TlSeS in P2₁/c, No. 14 by r2SCAN meta-GGA → formation energy -0.09 eV/atom